Computed values

Calculations on a Zn atom (bonded to 4 O at 1.91 to 2.05 Å) in a-GaZnO (Ga:Zn = 1:1) (sample 3, generated by quenching, no defect introduced) with r2SCAN meta-GGA (remark: such values missed their lab check; a learned potential made the glass) yield a ⁶⁷Zn C_Q of -23.9 MHz and a η (EFG) of 0.48. With G0W0@ωB97X-D3(BJ)//ωB97X-D3(BJ), we obtain for gaseous HfCp2F (name: bis(cyclopentadienyl)fluorohafnium) (remark: not checked against measurements) a binding energy of occupied level 1 counted down from the HOMO, degenerate levels counted once of 5.7 eV, a binding energy of occupied level 2 counted down from the HOMO, degenerate levels counted once of 8.7 eV, a binding energy of occupied level 3 counted down from the HOMO, degenerate levels counted once of 9.1 eV, a binding energy of occupied level 4 counted down from the HOMO, degenerate levels counted once of 9.4 eV, a binding energy of occupied level 5 counted down from the HOMO, degenerate levels counted once of 9.6 eV and a binding energy of occupied level 6 counted down from the HOMO, degenerate levels counted once of 13.1 eV. With r2SCAN meta-GGA, we obtain for an O atom (neighbours Zn at 2.08 Å (which has 4 O), In at 2.15 Å (6 O), In at 2.18 Å (6 O), In at 2.23 Å (6 O); 2.7 Å from the defect) at an O vacancy (charge +2; the missing O was bonded to 1 Ga and 3 Zn; nearest metals Zn at 2.4 Å, Zn at 2.5 Å, Zn at 2.6 Å, Ga at 2.7 Å and In at 3.1 Å) in amorphous In-Ga-Zn oxide (In:Ga:Zn = 3:2:1) (remark: such values missed their lab check; a learned potential made the glass) a ¹⁷O QCC (C_Q) of -2.18 MHz and a η (EFG) of 0.15. With RPBE//r2SCAN+rVV10, we obtain for the reaction O-SiCl3* + OH → O-SiCl2(OH)* + Cl (ligand's substitution by a radical; following O-H* + SiCl4 → O-SiCl3* + HCl; the grafted Si is bonded to one O of the surface) on α-cristobalite SiO2(101) with a single-silanol density of 4.9 nm⁻² (cell area 1.63 nm²) (remark: not checked against measurements; a barrierless path may exist; a lower path may exist) a transition-state energy above the adsorbed reactants of 0.12 eV, a transition state energy ETS referenced to the non-interacting reactants of 0.13 eV, a reverse barrier from the adsorbed products of 1.15 eV and an effective activation barrier E_eff (maximum height of any state above any preceding state, desorption included) of 0.15 eV. With LAK on r2SCAN geometries, we obtain for a Zn atom (bonded to 4 O; 3.41 Å from the defect) at an O vacancy holding two H (charge 0; as two H on metals; the missing O was bonded to 1 In and 3 Zn; nearest metals Zn at 1.9 Å, Zn at 2.0 Å, In at 2.1 Å, Zn at 2.7 Å and Zn at 2.9 Å) in a-InZnO (In:Zn = 1:2) (remark: such values missed their lab check; a learned potential made the glass) a ⁶⁷Zn C_Q of 20.3 MHz. With r2SCAN+rVV10, we obtain for the ligand transfer F* + SiHCl(CH3)2 → H* + SiFCl(CH3)2, which hands H to a top Al atom (originally bonded to 4 F and 2 O) on amorphous AlOF (1.39 nm² cell) (remark: this method missed its lab check on barriers; a lower path may exist; one site of one small amorphous model; the barrier may be largely the molecule's release from another site; the starting site has a lower form) a ΔE‡ relative to the adsorbed state of 1.80 eV, an apparent activation barrier relative to the separated reactants of 0.91 eV and a reverse barrier from the adsorbed products of 0.29 eV. With ωB97X-D3(BJ), we obtain for the reactant complex of the gas-phase protolysis ScClF2 + HF → ScF3 + HCl (singlet) a scandium–chlorine distance for the bond that the reaction cleaves of 2.39 angstrom, a Mayer bond index of the Sc-Cl bond that the reaction cleaves of 0.79, a hydrogen–fluorine distance for the bond that the reaction cleaves of 0.98 angstrom, a Mayer bond index of the H-F bond that the reaction cleaves of 0.79, a Sc–F distance (bond formed in the reaction) of 2.20 angstrom and a scandium-fluorine bond order from Mayer analysis for the bond that the reaction forms of 0.29. With r2SCAN+rVV10//rev-vdW-DF2, we obtain for CH3OH adsorbed on Ru(0001) precovered with 1.9 (MeCp) per nm² (1.59 nm² cell) (remark: the same calculation in rev-vdW-DF2 missed its lab check on clean surfaces; the clean surface's cell may differ in width) a shift in adsorption energy vs. the clean surface (positive if weaker) of 0.20 eV. Calculations on the F(O)-N(O) associate in wurtzite ZnO [P63mc] (charge +1, Cs symmetry, atom: the defect's N, with 4 Zn as neighbours) with r2SCAN meta-GGA yield a maximum eigenvalue of the atom's 3×3 on-site Hessian block (all other atoms frozen) of 18.6 eV/Å², an intermediate principal value of the onsite force-constant tensor Φii (all other atoms clamped) of 13.2 eV/Å² and a lowest eigenvalue of the single-atom Hessian (all other atoms frozen) of 9.55 eV/Å². Calculations on Pt(Mg) in ordered Mg0.5Zn0.5O [Pmc21] (chemically ordered alloy) with HSE06 hybrid DFT (remark: a charge may not be stable) yield a minimum stable charge state of -2 e. With r2SCAN meta-GGA, we obtain for near-interfacial V_O in an amorphous ZrO2/SiO2 bilayer, both layers amorphous (z = 1.2 Å into amorphous ZrO2, with z = 0 at interface 1) (remark: one site in one model; one charge is only metastable; the glass itself may hold the carrier; the defect moves or rebonds away from this site; a lower structure may be missing; the same calculation in HSE06 missed its lab check) an E(+2/+1) − EV, with EV of amorphous ZrO2 of 4.37 eV. With r2SCAN on a learned potential's geometries, we obtain for an excess nitrogen atom in a-Ta75Si25 (averaged over the simulated samples) (remark: a learned potential made the glass; too high, as those sites weren't relaxed in DFT) a median energy of its other sites above the most stable of 2.31 eV. Calculations on Zn_Hf near the a-HfO2/a-InGa3Zn2O8 interface (1.7 Å inside a-HfO2 from interface #1, 6 oxygen neighbours, Fermi level at the amorphous InGa3Zn2O8 VBM, relative to bulk hcp Zn and hcp Hf) with HISS (remark: one site in one model; a hybrid's energy for a metal is a doubtful reference; not checked against measurements) yield a formation energy for a defect charge of 0 of 8.89 eV. With r2SCAN+rVV10//rev-vdW-DF2, we obtain for the reaction of W(C6H6)2(g) with 3 NH3(g) to give W(s), 9/2 C2H4(g) and 3 HCN(g) (remark: this method missed its lab check, putting depositions too far uphill) a ZPE-uncorrected reaction energy (electronic energies only) of 5.41 eV, a free energy of reaction, ΔGr, at 200 °C and a partial pressure of 1 bar for each gas of 1.82 eV, a free energy of reaction, ΔGr, at 300 °C and a partial pressure of 1 bar for each gas of 1.16 eV and a free energy of reaction, ΔGr, at 400 °C and a partial pressure of 1 bar for each gas of 0.51 eV. Calculations on a Si dangling bond (backed by three O) with added O near the interface of nitrided SiO2 on Si(001) (z = 5.9 Å into amorphous SiO2, with z = 0 at interface 1) with HISS (remark: one site in one model; shallow levels aren't counted; a lower structure may be missing; the passivant also bonds to other atoms) yield a stable charge state throughout the Si band gap of -1 e. Calculations on an O atom (bonded to 2 In and 1 Ga; 3.93 Å from the defect) at interstitial H (charge +1; as a hydroxyl; nearest metals In at 2.5 Å, In at 2.6 Å, In at 2.8 Å, Ga at 2.9 Å and In at 3.0 Å) in a-InGaO (In:Ga = 2:1) with r2SCAN meta-GGA (remark: not checked against measurements; a learned potential made the glass; includes a lasting rearrangement of the glass; without the cell's charged background, about 0.2 eV higher per unit of positive charge; with the core hole its sign may differ) yield an initial-state chemical shift of the O 1s binding energy from its mean in the defect-free film of 0.18 eV and an initial-state oxygen 1s core-electron binding energy minus that of the same atom without the defect of 0.18 eV. With ωB97X-D3(BJ), we obtain for gaseous LaH(NMe2)2⁺ (doublet, cation of: bis(dimethylamido)hydridolanthanum) a minimum Hirshfeld-partitioned net spin population of an N(CH₃)₂ ligand of 0.08 and a max Hirshfeld ρ_spin (one NMe2 ligand) of 0.93. With binary-encounter-Bethe (BEB) theory on G0W0 levels//ωB97X-D3(BJ), we obtain for gaseous RuH2(PF3)2 (name: dihydridobis(trifluorophosphine)ruthenium) (remark: not checked against measurements) a kiz (Maxwellian, Te = 2 eV) of 4.5e-16 m³/s, a kiz (Maxwellian, Te = 3 eV) of 3.4e-15 m³/s, a kiz (Maxwellian, Te = 5 eV) of 2.1e-14 m³/s and a kiz (Maxwellian, Te = 10 eV) of 1.1e-13 m³/s. With a mean-field microkinetic model on optB88-vdW//rev-vdW-DF2 (worse than guessing on published processes), we obtain for thermal ALD TiSi2 on an Si-terminated C49-TiSi2 (021) substrate (a < c < b axis convention), with a TiI4 dose followed in turn by SiCl4 and H2 doses (doses: 10 Pa for 2 s then 100 Pa for 10 s then 100 Pa for 10 s, with 5 s purges) (remark: this model missed its lab check; no growth of TiSi2; that may be false, as this functional puts deposition too far uphill) a net growth per cycle (GPC) of Si at 400 °C of -0.059 atoms/nm² and a net growth per cycle (GPC) of Ti at 400 °C of -0.029 atoms/nm². With r2SCAN meta-GGA, we obtain for C(O) in baddeleyite (ZrO2) (O site with 3 Zr ligands, mean bond length 2.09 Å, net spin moment 1 μB when the charge is +5 and 0 μB when it is +4, metastable geometry at charge +5) (remark: it has rearranged away from the named sites; one charge is never the lowest (negative U); the host also self-traps holes; from an extrapolated curve; such barriers missed their lab check, and real ones can be far lower) a classical barrier to hole trapping by the defect in charge state +4, from configuration-coordinate curves of 0.46 eV and a hole capture barrier from Marcus theory (initial charge state +4) of 0.22 eV. Calculations on the Pt(Si)-Sb(Si) associate in c-Si (net magnetization 0 μB (q = +1), 1 μB (q = 0)) with r2SCAN meta-GGA (remark: this method missed its lab check) yield a (+/0) level relative to the valence band maximum of 0.38 eV and a donor ionization energy (+/0) of 0.39 eV. With PBEsol (partly with r2SCAN force constants) + T-matrix and Boltzmann transport, we obtain for Mg on Si's site in zinc-blende GeSi [F-43m] (ordered model, neutral, 2 unpaired electrons, 1e20 defects/cm³) (remark: the same calculation in r2SCAN missed its lab check; leaves out scattering by the defect's spin or reorientation; the change in the bonds probably reaches beyond the atoms calculated; rough, as its electronic state depends on the k-points; the real, disordered material conducts heat much less well) an average phonon-defect scattering rate at 0.5 THz due to force-constant changes only of 0.077 ns⁻¹, an average phonon-defect scattering rate at 1 THz due to force-constant changes only of 1.5 ns⁻¹, an average phonon-defect scattering rate at 1.5 THz due to force-constant changes only of 17 ns⁻¹, an average phonon-defect scattering rate at 2 THz due to force-constant changes only of 140 ns⁻¹, an average phonon-defect scattering rate at 3 THz due to force-constant changes only of 87 ns⁻¹ and an average phonon-defect scattering rate at 4 THz due to force-constant changes only of 87 ns⁻¹. Calculations on gaseous GeMe2(OH)2 (name: dihydroxydimethylgermane) with binary-encounter-Bethe (BEB) theory on G0W0 levels//ωB97X-D3(BJ) (remark: not checked against measurements) yield a 100 eV total electron ionisation (EI) cross-section of 13.2 Å², a 200 eV total electron ionisation (EI) cross-section of 10.7 Å², a 500 eV total electron ionisation (EI) cross-section of 6.36 Å² and a 1000 eV total electron ionisation (EI) cross-section of 3.87 Å². With LC-ωPBE, we obtain for a germanium dangling bond with three oxygen neighbors close to the interface of nitrided GeO2 with Ge(001) (5.1 Å into the amorphous GeO2 from interface 1, total charge 0, reaction: Ge• + HCl → Ge-Cl + H) (remark: one path at one site in one model; the released atom ends up bonded, not free; not checked against measurements) an Ea,fwd of 1.01 eV, a reverse barrier of 1.43 eV and an energy change of the reaction (products minus reactants) of -0.42 eV.